Computed values

At the HISS level, a V_{O}-Mg_{Hf} pair in monoclinic HfO2 (space group P21/c) (on the O site with 3 Hf neighbours at a mean 2.08 Å, net spin 0 μB at charge +2 and 1 μB at charge +1) (remark: one charge is never the lowest (negative U)) shows a ΔQ in the one-dimensional configuration coordinate diagram (+2/+1) of 5.22 amu^½ Å and a max. atomic displacement, +2/+1 of 0.77 Å.
According to r2SCAN+rVV10, a hexagonal wurtzite Zn0.67Mg0.33O(0001) slab between the Si-terminated (111) surfaces of two CoSi2 electrodes shorted together (8 cation planes thick, ordered alloy with zigzag chains of the rarer cation, fluorite-type CoSi2 strained to fit the film, single domain, planes counted from the interface that the polarization points away from) (remark: not checked against measurements; an electrode reconstructed; an interface reacted) has an average Bader charge of the cations in cation plane 7 of 1.40 e and an average Bader charge of the cations in cation plane 8 of 1.25 e.
At the binary-encounter-Bethe (BEB) theory on G0W0 levels//ωB97X-D3(BJ) level, gaseous GaHMe2 (name: hydridodimethylgallium) (remark: not checked against measurements) shows a 12 eV total electron ionisation (EI) cross-section of 0.438 Å², a 15 eV total electron ionisation (EI) cross-section of 1.45 Å², a 20 eV total electron ionisation (EI) cross-section of 3.90 Å², a 30 eV total electron ionisation (EI) cross-section of 7.16 Å², a 50 eV total electron ionisation (EI) cross-section of 9.71 Å² and a 70 eV total electron ionisation (EI) cross-section of 10.2 Å².
According to HSE06 on r2SCAN geometries, an O atom (bonded to 3 Ga; 2.50 Å from the defect) at an O vacancy with one H 4.3 Å away (charge +1; as H on metal; the missing O was bonded to 3 Ga and 1 Zn; the metals nearest to the vacant site are Ga at 2.1 Å, Zn at 2.2 Å, Ga at 2.4 Å, Ga at 2.5 Å and Ga at 3.1 Å) in InGaZnO4 (amorphous, low density, 5.53 g/cm³) (remark: such values missed their lab check; a learned potential made the glass; the structure isn't a minimum in HSE06) has a ¹⁷O quadrupolar coupling constant C_Q of 5.80 MHz.
At the harmonic transition-state theory on rev-vdW-DF2 level, the reaction Ru(MeCp)2* → Ru(MeCp)* + (MeCp)* on Ru(0001) precovered with 1.3 (MeCp) per nm² (1.59 nm² cell) (remark: this method missed its lab check on clean surfaces' barriers; DFT didn't follow the whole path; may be too fast, as any rise to the separated fragments isn't counted) shows a log10(k_1/s⁻¹), forward step, T = 200 °C of -1.5, a log10(k_1/s⁻¹), forward step, T = 300 °C of 1.1, a log10(k_1/s⁻¹), forward step, T = 400 °C of 2.9 and a log10 of the reactive sticking coefficient at 300 °C, neglecting site blocking by the layer of -7.5.
According to r2SCAN+rVV10 on r2SCAN geometries, cleavage along a (100) plane doped with Ga at Cu sites in cubic Cu (space group Fm-3m) (3.92 Ga per nm² or 1 per 4 primitive cells of the plane, neutral cell, cut between atomic planes 1.79 Å apart) (remark: not checked against measurements) has a W_sep(with Ga) − W_sep(pure) per Ga atom for rigid cleavage of -0.44 eV, a maximum traction under rigid separation (estimated at the r2SCAN peak-traction opening) of 23.4 GPa and a relative change in cohesive strength vs. the pure crystal (estimated at the r2SCAN peak-stress separation) of -7.5 %.
At the transition-state theory with Eckart tunneling on r2SCAN-D4//ωB97X-D3(BJ) level, Ta(N(CH3)2)5 + CH3OH → Ta(N(CH3)2)4(CH3O) + HN(CH3)2 (gas phase) (remark: the same calculation in ωB97M-V missed its lab check on rates; overstated, as the saddle lies below the reactants) shows a log10 k_HPL at 100 °C (k in cm³/molecule/s) of -12.9, a log10 k_HPL at 200 °C (k in cm³/molecule/s) of -13.5, a log10 k_HPL at 300 °C (k in cm³/molecule/s) of -13.8 and a log10 k_HPL at 400 °C (k in cm³/molecule/s) of -14.0.
At the ωB97M-V//r2SCAN+rVV10 level, the reaction O-AlMeCl* + OH → O-AlMe(OH)* + Cl (ligand's substitution by a radical; following O-H* + AlMe2Cl → O-AlMeCl* + CH4; the grafted Al is bonded to one O and one OH of the surface) on α-cristobalite SiO2(101) with 4.9 Q3 silanols (single Si-OH) per nm² (1.63 nm² cell) (remark: not checked against measurements; no saddle was found) shows a maximum uphill energy along the full pathway through desorption, from any state to any later one of 0.36 eV.
At the PBE0-D3(BJ)/SMD//B3LYP-D4 level, aqueous Si-O scission with H2F3⁻ as the etching species (Si(OH)F2-OSi(OH)3 cluster for SiO2) (3 further explicit waters, etchant at 1 mol/L, an alternative to the lowest path found, associative path) (remark: this method missed its lab check) shows a ΔG‡ at 25 °C (maximum rise in G from the reactants or any prior minimum) of 36.2 kJ mol⁻¹.
At the r2SCAN on r2SCAN+rVV10 geometries level, an N atom (in NO; bonded to O, and to 2 Si of the surface) of reacted NO (inserted into a surface Si-Si bond) on H-covered Si(100)-p(2×1) with all dimers doubly occupied (one H per dimer Si) (coverage 0.85 per nm²) (remark: other products may be lower) shows a Bader effective charge of nitrogen in the ground state of -1.06 e and a site-resolved N spin moment in the electronic ground state of 0.26 Bohr magnetons.
At the LAK on r2SCAN geometries level, an In atom (bonded to 6 O; 3.51 Å from the defect) at an O vacancy holding two H (charge 0; as two H on metals; the missing O was bonded to 2 Ga and 1 Zn; nearest metals Ga at 1.6 Å, Ga at 2.1 Å, Zn at 2.1 Å, Ga at 3.2 Å and In at 3.5 Å) in amorphous In-Ga-Zn-O (In:Ga:Zn = 10:1:1) (remark: such values missed their lab check, which had only other elements; a learned potential made the glass; includes a lasting rearrangement of the glass) shows a nuclear quadrupole interaction constant C_Q(¹¹⁵In) of 209 MHz.
According to r2SCAN meta-GGA, wz-CdS (P6_3mc) with 2.78% I substitution on the S sublattice, 5.5×10²⁰ cm⁻³ (periodic array of neutral dopants, at the undoped r2SCAN+rVV10 lattice, site symmetry 3m) (remark: not checked against measurements) has a ⟨d_NN⟩ around I of 2.950 Å, a shortest I nearest-neighbor distance of 2.941 Å, a longest first-neighbour distance around the iodine atom of 2.976 Å, an off-centre displacement of iodine of 0.04 Å and an average nearest-neighbor distance of the replaced atom in the undoped crystal of 2.534 Å.
According to HSE06 on r2SCAN geometries, a Zn atom (bonded to 4 O; 3.90 Å from the defect) at interstitial H (charge -1; as a hydroxyl; nearest metals Zn at 2.5 Å, Ga at 2.5 Å, Zn at 2.6 Å, Zn at 2.7 Å and Zn at 3.0 Å) in amorphous gallium-zinc oxide (1:2 Ga:Zn) (remark: such values missed their lab check; a learned potential made the glass; metals trap two of the electrons, and in HSE06 such forms are almost never as stable as charge +1; includes a lasting rearrangement of the glass) has a C_Q(⁶⁷Zn) of 29.5 MHz.
According to r2SCAN+rVV10, a neutral S atom on Si's site in clean Si(001)-(2×1) with a top layer of Ge (2.36 nm² cell) (remark: this method missed its lab check; may include the trapping of the dopant's carrier) has a ΔE(9→2), negative when favorable of -1.68 eV, a layer-9-to-layer-3 segregation energy, inter-row position, negative values favour segregation of -0.34 eV, a ΔE(9→3) under a dimer row, negative when favorable of -1.19 eV and a fourth-layer segregation energy between the dimer rows, referenced to the ninth layer, negative if favourable of -0.30 eV.
At the rev-vdW-DF2 on r2SCAN+rVV10 geometries level, the reaction Ga-O + HBr → Ga-Br + H-O of one molecule with one Ga-O bond in Ga2O3 (amorphous) (at one 1.79 Å bond picked for a low transition state and for a low product, with the attacked Ga bonded to 4 O, and the leaving O to 2 Ga at an angle of 103° to the bond) (remark: the same calculation in r2SCAN+rVV10 missed its lab check on reaction energies; a learned potential made the glass; other bonds change too; the search is unsure in glasses with a metal; the molecule falls apart with no barrier; the attacked bond doesn't fully break) shows a ΔE_rxn (vs. free molecule + empty glass, negative = favourable) of -1.33 eV.
According to r2SCAN meta-GGA, a Ga atom (neighbours O at 1.86, 1.94, 1.95 and 2.01 Å; H at 1.71 Å; nearest metal Zn at 2.87 Å; 1.71 Å from the defect) at an O vacancy holding one H (charge -1; as H on metal; the missing O was bonded to 2 In and 1 Ga; nearest metals Ga at 1.6 Å, In at 1.6 Å, In at 2.8 Å, Ga at 3.2 Å and Zn at 3.5 Å) in amorphous In-Ga-Zn oxide (In:Ga:Zn = 2:1:2) (remark: such values missed their lab check; a learned potential made the glass; it may ionize in a larger cell; metals trap two of the electrons, and in HSE06 such forms are almost never as stable as charge +1) has a C_Q(⁷¹Ga) of 19.8 MHz and a η_Q of 0.16.
At the RPBE//rev-vdW-DF2 level, N2H4 adsorbed on Rh(211) precovered with 1.7 hfac per nm² (1.78 nm² cell, hfac: hexafluoroacetylacetonate) (remark: the same calculation in rev-vdW-DF2 missed its lab check on clean surfaces; the layer rearranges into a higher form than its reference, and a lower one may exist; the layer has a lower arrangement that the search missed; the search may have missed a lower arrangement of the layer; the clean surface's cell may differ in width) shows an E_ads − E_ads(clean surface), positive if weaker of -0.04 eV.
According to HSE06 on r2SCAN geometries, an In atom (neighbours O at 2.13, 2.14, 2.16, 2.19, 2.31 and 2.35 Å; nearest metal Zn at 3.00 Å; 5.01 Å from the defect) at an O vacancy holding one H (charge 0; as H on metal; the missing O was bonded to 2 In and 2 Zn; nearest metals In at 1.7 Å, In at 2.1 Å, Zn at 2.5 Å, Zn at 2.7 Å and Zn at 2.9 Å) in amorphous In-Ga-Zn oxide (In:Ga:Zn = 5:1:6) (remark: not checked against measurements; a learned potential made the glass; it may ionize in a larger cell; this method's Ga and In couplings were 30 to 70% too small in two measured radicals; the isotropic part lacks core polarization; this form is never the stable one in HSE06) has an isotropic hyperfine interaction with the indium-115 nucleus of 44.6 MHz, a principal ¹¹⁵In hyperfine coupling constant of least magnitude of 42.9 MHz, a ¹¹⁵In hyperfine coupling tensor principal component (intermediate in magnitude) of 42.9 MHz and a ¹¹⁵In A-tensor principal value (largest by absolute value) of 47.9 MHz.
At the r2SCAN+rVV10 level, the reaction Mg(dmae)* + F* + Hdmae(g) → Mg(dmae)2* + HF(g) (dmae = 2-dimethylaminoethoxide) at a top Mg atom (originally bonded to 5 F) on (110) MgF2 surface (1.58 nm² cell) (remark: not checked against measurements; a state may be metastable) shows a reaction energy of the ligand's uptake of 0.16 eV.
At the r2SCAN meta-GGA level, a H_{i}-V_{Y} pair in cubic Y2O3 (charge -2, C1 symmetry) shows a H–O bond length at the defect of 0.975 Å, a d(H···O) from the defect H to the closest acceptor it faces of 2.25 Å and a total spin magnetic moment of 0 Bohr magnetons.
At the HISS + one-dimensional multiphonon theory with HSE06 coupling level, a Co_{Si} center in zinc blende SiC (net spin 0 μB at charge +1 and 1 μB at charge 0) (remark: from an extrapolated curve; other routes probably dominate; such values missed their lab check badly, and real capture can be far faster) shows a direct multiphonon electron capture cross-section at 300 K, charge state +1 of 4e-22 cm².
According to HSE06 on r2SCAN+rVV10 geometries, Hf0.5Zr0.5O2 (Pca2₁) (clamped to the polar phase's (101) plane at -2% biaxial strain, in its own lowest orientation, one quasi-random Hf16Zr16O64 cell) (remark: not checked against measurements) has a calculated energy gap of 5.76 eV.
According to r2SCAN-D4//ωB97X-D3(BJ), the gas-phase protolysis Nb((CH3)3CN)(N(CH3)2)3 + (CH3)2NNH2 → Nb(CH3N(CH3)NH)((CH3)3CN)(N(CH3)2)2 + HN(CH3)2 (remark: the same calculation in ωB97M-V missed its lab check on activation energies) has a ΔH‡ (298 K, singlet path, vs. separated reactants) of 9.6 kJ mol⁻¹.
At the ωB97M-V//ωB97X-D3(BJ) level, the bimolecular oxidative-addition reaction between IrCl(CO)2(g) and H2O(g) producing IrH(OH)Cl(CO)2(g) (remark: this method missed its lab check on transition metals' reaction enthalpies) shows a Gibbs free energy of the products relative to the reactants at 100 °C and 1 bar of 13.7 kJ mol⁻¹.